Computed values

| crystal | method | shortest bond from adsorbate O to surface Cu [Å] | shortest bond from adsorbate C to surface Cu [Å] | O-C bond length within the adsorbate [Å] | longest C-C bond length within the adsorbate [Å] | C-H bond length within the adsorbate [Å] |
|---|---|---|---|---|---|---|
| adsorbed cyclo-C(O)CCHCHCH on the (111) surface of copper | rev-vdW-DF2 | 2.07 | 1.97 | 1.34 | 1.46 | 1.09 |